Crystal	Symmetry	Case	Theory	Defect luminescence FWHM at room temperature [eV]	HR factor of the defect
MgF2	Pa-3, No. 205	oxygen substituting for fluorine	the study of a defect (r2SCAN, along one configuration coordinate)	0.98	52.4
polar orthorhombic ZrO2	-	titanium substituting for zirconium	the study of a defect (r2SCAN, along one configuration coordinate)	0.64	12.4